Cr-Co compound CrCo5 (space group Amm2, No. 38), (0 1 0) slab, 7.4 Å film by MEAM (force field) → surface energy 1.99 J/m²
Sc2RhPd (space group P4/mmm) by MACE-MPA-0 (machine-learned potential) → elastic constant C44 45.98 GPa, Poisson's ratio (Hill average) 0.340, longitudinal speed of sound in a polycrystal 4.921 km/s, transverse speed of sound in a polycrystal 2.422 km/s, elastic Debye temperature 312.2 K
MgCN2 (space group R-3m, No. 166), magnesium-site manganese, 1 in 8 by HSE06 → calculated widest gap near the Fermi level 4.179 eV, calculated gap between filled and empty levels 4.179 eV, net spin moment of the cell 5 μB, largest spin moment on one atom 4.423 μB
sodium lithium zinc oxide (NaLiZnO2) (space group C2/m, No. 12), (1 0 0) slab, 5.3 Å film by LDA → ionization potential 4.20 eV
Sc-Rh-Pt compound Sc3Rh2Pt (space group P4/mmm, No. 123), (1 0 1) slab, 9.1 Å film by r2SCAN+SOC → work function 3.27 eV
KHI2 (space group I4/mcm), (100) surface, 3.9 Å film by vdW-DF3-opt1 → surface energy 0.21 J/m²
Co8Al7W (space group Cmmm), middle pair by r2SCAN+rVV10 → density of states within about 0.4 eV of the Fermi level 0.409 states/eV per atom, spin polarisation near the Fermi level 44.55 %, net spin moment of the cell 7.662 μB, largest spin moment on one atom 0.779 μB
Ba-Sr-Au compound Ba2Sr6Au (space group Fm-3m, No. 225), (1 1 1) slab, 14.1 Å film by HSE06 → work function 2.56 eV
titanium carbide (Ti2C), (100) thin film, about 10 Å thick, with Cr for the outermost Ti by GGA-PBEsol → density of states within about 0.2 eV of the Fermi level 0.863 states/eV per atom, spin polarisation near the Fermi level 15.64 %
AgIn3P2Se2 (space group P-4m2), Cd substituting for In (next to 4 P), 1 in 12 by r²SCAN → substitution energy 0.86 eV
Nb-Ru-Ni-Al compound NbRuNiAl (space group F-43m, No. 216), (1 1 0) slab, 10.7 Å film by GGA-PBEsol → surface energy 2.12 J/m²
cadmium zinc sulfide (CdZn2S3) (space group Imm2, No. 44), (1 0 0) slab, 9.7 Å film by GGA-PBEsol → ionization potential 5.99 eV
Fe2Co3Ge (space group P-3m1), (10-10) surface, 3.4 Å film by r²SCAN → density of states within about 0.2 eV of the Fermi level 0.597 states/eV per atom, spin polarisation near the Fermi level -37.46 %, largest spin moment on one atom 3.152 μB
iron tin germanide (Fe3Sn2Ge) (space group P6/mmm, No. 191), germanium-site indium, 1 in 6 by SCAN+rVV10 (remark: not the ground state; doubtful) → net spin moment of the cell 42.23 μB
iron cobalt phosphide (FeCoP4) (space group P2/m, No. 10), neutral phosphorus vacancy (next to 1 Co, 2 Fe and 1 P), 24-atom cell by HSE06 → density of states within about 0.4 eV of the Fermi level 0.096 states/eV per atom, spin polarisation near the Fermi level 83.80 %, net spin moment of the cell 3 μB, largest spin moment on one atom 1.274 μB
calcium iridium germanide (Ca3Ir2Ge4) (space group C2/m, No. 12) by HSE06 → density of states within about 0.4 eV of the Fermi level 0.333 states/eV per atom
YRh2B2C (1 0 0) surface (space group I4/mmm, No. 139), 3.7 Å film by PET-OMAD-S (machine-learned potential) → surface energy 1.91 J/m²
iron germanide (Fe5Ge3) (space group P6_3/mcm, No. 193), iron-site cobalt (8-fold site), 1 in 20 by HSE06 → substitution energy 0.08 eV
Y-Ru-Ni compound Y2RuNi (space group Fm-3m, No. 225), (1 1 0) slab, 9.5 Å film by vdW-DF3-opt2 (remark: doubtful: it includes the strain energy of another functional's geometry) → surface energy 1.54 J/m²
Ru-Co-Al compound Ru4CoAl5 (space group P4/mmm, No. 123) by MACE-MPA-0 (machine-learned potential) → lowest optical phonon at the zone centre (negative if imaginary) 78.53 cm⁻¹
NaAg2TlSe2 (space group P-3m1), (11-20) surface, 6.7 Å film by r²SCAN → electron affinity 3.88 eV
Pd-Au compound Pd3Au8 (space group C2/m, No. 12), neutral gold vacancy (site 1 of 4), 33-atom cell, Au-rich by r2SCAN+D3(BJ)-ATM (remark: doubtful: it includes the strain energy of another functional's geometry) → formation energy 1.04 eV
Y-Zn-In compound Y2ZnIn (space group P4/mmm, No. 123) by EV93 → density of states within about 0.2 eV of the Fermi level 0.701 states/eV per atom, mean Fermi velocity 3.306 10⁵ m/s
ordered Cs2AuAs0.5Sb0.5 (space group Amm2, No. 38), antimony-site silicon, 1 in 4 by r²SCAN → lattice constant a 7.032 Å, lattice constant b 11.35 Å, lattice constant c 7.873 Å, mean distance from the doped site to its 2 nearest neighbours 2.404 Å, change in volume per atom -1.218 %